Computed values

V_O defect in amorphous In-Ga oxide, In/Ga = 2/1 by HISS (remark: a learned potential made the glass; not checked against measurements; some of its traps are shallow in r2SCAN, and may ionise in a larger cell; leaves out sites that trap nothing; at some sites another trap is over 1 eV lower) => standard deviation over sites of the transition level (+2/0) 0.42 eV, standard deviation over sites of the transition level (+2/0, after any downhill hop at each charge) 0.37 eV
polar o-phase (Pca21) ZrO2 (010) film with 6 layers of metal ions and vacuum on both sides, polar axis ∥ c, double-sided HF adsorption at 2 per 27 Å² per face by r²SCAN+rVV10 (remark: the same calculation in HSE06 missed its lab check; sensitive to the arrangement of H; the k-mesh can miss a band edge) => ionisation energy (from the bulk band edge, mean of both faces) 7.91 eV
yttrium-doped wurtzite AlN (33.3% of cation sites), uniform switching path through layered-hexagonal, (0001) film, ε_biax = +3%, one quasirandom Al32Y16N48 cell by DFT-r2SCAN => spontaneous polarization (half the charge switched along c) 89.1 μC/cm²
Ge dangling bond back-bonded to three Ge atoms near the GeO2/Ge(001) interface, 1.5 Å into the Ge from interface 2, total charge 0, reaction: Ge-H + H′2 → Ge-H′ + HH′ by r²SCAN+rVV10 (remark: one path at one site in one model; not checked against measurements) => energy of the initial state relative to the neutral passivated site alone and H2 in the gas 0.12 eV, energy of the transition state relative to the neutral passivated site alone and H2 in the gas 1.96 eV, energy of the final state relative to the neutral passivated site alone and H2 in the gas 0.13 eV
6-layer WS2 with stacking order AbA-CaC-AbA-BcB-CaC-AbA, atomic planes listed from the bottom, A/B/C for anions and a/b/c for cations by rev-vdW-DF2 with spin-orbit coupling (remark: not checked against measurements) => share of the conduction band minimum on layer 5 from the bottom 2 %, share of the conduction band minimum on layer 6 from the bottom 0.00 %
W2C in P-31m, carbon-site antimony (SbC), most stable of the symmetry-inequivalent sites by optB86b-vdW on r²SCAN geometries (remark: not checked against measurements) => solution energy (against bulk Sb and diamond) 7.31 eV
amorphous multicomponent oxide with In, Ga and Zn cations in a mole ratio of 2:1:1, O atom (bonded to 2 In, 1 Ga and 1 Zn; 3.30 Å from the defect) at an O vacancy holding two H (charge 0; as two H on metals; the missing O was bonded to 1 In, 2 Ga and 1 Zn; nearest metals Ga at 1.7 Å, Zn at 1.8 Å, In at 2.2 Å, Ga at 3.1 Å and In at 3.7 Å) by DFT-r2SCAN (remark: not checked against measurements; a learned potential made the glass; with the core hole its sign may differ) => initial-state O 1s binding-energy shift (relative to its element's mean in the defect-free film) 0.11 eV, initial-state O 1s binding-energy shift (relative to the same atom without the defect) -0.39 eV
the reaction SiH3Cl* → SiH3* + Cl* on Ni/Si-terminated NiSi(111) precovered with 1.9 (EtCp) per nm², 1.54 nm² cell by RPBE//rev-vdW-DF2 => reverse activation barrier from the separately adsorbed products 1.62 eV, energy of the transition state relative to the gas-phase reactant 0.46 eV
post-reaction complex for the gas-phase ligand metathesis PtHF5 + AlH3 → PtH2F4 + AlH2F, 2S+1 = 3 by r²SCAN-D4//ωB97X-D3(BJ) (remark: not checked against measurements; a species has a lower, rearranged form; strong spin-orbit coupling is left out) => enthalpy at 298 K relative to the separated reactants -754.2 kJ/mol
gas-phase reaction Ga(CH3O)2(CH3) + CH3OH → Ga(CH3O)3 + CH4 by transition-state theory with Eckart tunneling on PW6B95-D3(BJ)//ωB97X-D3(BJ) (remark: the same calculation in ωB97M-V missed its lab check on rates) => log10 of the rate constant in cm³ molecule⁻¹ s⁻¹ (100 °C, high-pressure limit) -24.2, log10 of the rate constant in cm³ molecule⁻¹ s⁻¹ (200 °C, high-pressure limit) -22.3, log10 of the rate constant in cm³ molecule⁻¹ s⁻¹ (300 °C, high-pressure limit) -21.0, log10 of the rate constant in cm³ molecule⁻¹ s⁻¹ (400 °C, high-pressure limit) -20.0
a Si dangling bond (backed by two O and one Si) near the interface of SiO2 on Si(110), 1.4 Å into the amorphous SiO2 from interface 1, total charge 0, reaction: Si-F + H2O → Si-OH + HF by HISS (remark: one path at one site in one model; the products have a lower arrangement; not checked against measurements) => energy of the final state relative to the neutral passivated site alone and H2O in the gas 0.79 eV
β-Ga2O3 in C2/m, complex of gallium-site magnesium and oxygen-site fluorine (MgGa–FO), charge +1, spin 1/2, on the O site with 3 Ga at a mean 1.91 Å and the Ga site with 6 O at a mean 2.00 Å, about C1 symmetry, nucleus: Ga with 4 O at 1.80 to 1.92 Å, 1.92 Å from the atom with the most spin by PBEsol on HSE06 geometries => quadrupole coupling eQVzz/h of ⁶⁹Ga 25.2 MHz, net spin on the atom (in its Voronoi cell) -0.003 electrons
surface species SiH3N(C(CH3)(NCH3))(CH3) on mixed-terminated (Co/Si) CoSi2(110) by detailed balance with unit sticking on optB88-vdW//rev-vdW-DF2 (remark: the same calculation in rev-vdW-DF2 missed its lab check on binding energies; some starts fell apart, so it may be short-lived) => log10 of the desorption rate constant in s⁻¹ (200 °C) 9.1, log10 of the desorption rate constant in s⁻¹ (300 °C) 10.9, log10 of the desorption rate constant in s⁻¹ (400 °C) 12.2
V in Im-3m, (110) surface, 16.9 Å slab, relaxed in the 1×1 cell, cut between atomic planes 2.11 Å apart, for the V atom 1.99 Å below the outermost atom by DFT-r2SCAN (remark: r2SCAN probably overstates the clean faces' magnetism) => outward displacement from the bulk site -0.01 Å, lateral displacement from the bulk site 0.00 Å, Bader charge 0.09 e, shortest V-V distance 2.49 Å, atomic magnetic moment 0.09 μB
Al(111) (clean), band of the symmetric N-C stretch of CH3 bonded to N (one mode per cell) at the reacting site before the step SiMe3* → SiMe2* + Me* (earlier: SiMe3(NMe2) dissociates at its bond to NMe2), supercell cross-section 1.1 nm² by rev-vdW-DF2 (remark: such values missed their lab check in r2SCAN+rVV10) => harmonic wavenumber 880 cm-1
ZrSiO4 in I41/amd, interstitial Co, with the pure elements as reservoirs by DFT-HSE06 (remark: a lower state may be missing; a hybrid suits this metal reservoir poorly; not checked against measurements) => formation energy with Fermi level at valence band top (charge -1) 10.17 eV, formation energy with Fermi level at valence band top (charge -2) 16.27 eV, formation energy with Fermi level at valence band top (charge -3) 22.72 eV
GaAs in F-43m, chromium on the gallium sublattice at the Ga-core Lomer dislocation, Burgers vector 1/2⟨110⟩, line along ⟨110⟩, glide plane (001), core structure: 5/7 ring, one defect per 16.0 Å of line by dielectric-dependent r²SCAN hybrid on r²SCAN geometries (remark: the same calculation in r2SCAN missed its lab check in Si; may be much too strong, as the cell's other dislocations add to the shear; the crystal between the cell's cores is strongly sheared) => binding energy to the dislocation (positive if they attract, Fermi level 47% of the way up the gap, charge 0 at the core and -1 in the bulk) 0.78 eV
a single F adatom on Nb(100) by r²SCAN+rVV10 => distance to the nearest Nb atom (at the easiest hop's saddle) 1.94 Å, height above the clean surface's outermost atom (at the easiest hop's saddle) 1.99 Å, Bader charge (at the easiest hop's saddle) -0.75 e, magnitude of its Hirshfeld spin moment (at the easiest hop's saddle) 0.00 μB
amorphous Ga-Zn-O with Ga:Zn = 1:5, Zn atom (bonded to 4 O at 1.92 to 2.03 Å), undefected host, quenched structure no. 4 by LAK on r²SCAN geometries (remark: such values missed their lab check; a learned potential made the glass) => quadrupole coupling C_Q of ⁶⁷Zn 16.3 MHz
orthorhombic Pmc2₁ MgZnO2 with Sn at 2.6×10²¹ cm⁻³ on 12.5% of Zn sites, non-SOC calculation, ordered alloy host at its undoped r2SCAN lattice constants, periodic neutral impurity array by LAK on r²SCAN geometries (remark: not checked against measurements; the host is distorted throughout the cell) => calculated mean energy of the second-lowest impurity band in the gap (above the valence band edge) 1.60 eV, calculated bottom of the second-lowest impurity band in the gap (above the valence band edge) 1.16 eV, calculated top of the second-lowest impurity band in the gap (above the valence band edge) 1.77 eV, filling of the second-lowest impurity band in the gap 100 %, share on Sn of the second-lowest impurity band in the gap 28 %, share on Sn's neighbors of the second-lowest impurity band in the gap 50 %
6-layer WSe2 in AbA BcB CaC BcB CaC BcB stacking, atomic planes listed from the bottom, A/B/C for anions and a/b/c for cations by DFT (LDA) (remark: not checked against measurements) => mean electrostatic potential at layer 2's atoms minus layer 1's (from the bottom) -52.5 mV, mean electrostatic potential at layer 3's atoms minus layer 2's (from the bottom) -63.2 mV, mean electrostatic potential at layer 4's atoms minus layer 3's (from the bottom) 60.7 mV, mean electrostatic potential at layer 5's atoms minus layer 4's (from the bottom) -60.7 mV, mean electrostatic potential at layer 6's atoms minus layer 5's (from the bottom) 49.8 mV
Mn_6 on Ru(0001)-(2×2)-O (0.25 ML, hcp sites), most favorable stacked or standing-up configuration by r²SCAN+rVV10 (remark: the slab's magnetism may be an artefact) => shortest Mn-Mn distance within the cluster 2.46 Å, shortest distance to a surface O atom 1.91 Å, net Bader charge on the cluster 2.63 e, net Hirshfeld spin moment on the cluster 9.8 μB, adhesion energy against the free cluster frozen in this shape (positive if bound) 12.67 eV
Ti in P63/mmc, bound vacancy–sulfur pair, S coordinated by 10 Ti, vacancy formation energy included, S from H2S releasing H2 by DFT-r2SCAN (remark: not checked against measurements) => solution energy (without zero-point energy) -0.99 eV, solution energy (with zero-point energy) -1.08 eV
a bilayer of H-MoSTe (Te-Mo-S from the bottom) on H-MoSTe (S-Mo-Te from the bottom) in AbA CbC stacking, sites lettered from the bottom, anions in capitals by r²SCAN+rVV10 (remark: not checked against measurements) => valence band maximum relative to the vacuum above (at Γ) -6.070 eV, share of the valence band maximum on layer 1 from the bottom 50 %, share of the valence band maximum on layer 2 from the bottom 50 %, conduction band minimum relative to the vacuum above (at 0.59 of the way from Γ to K) -5.005 eV, share of the conduction band minimum on layer 1 from the bottom 50 %, share of the conduction band minimum on layer 2 from the bottom 50 %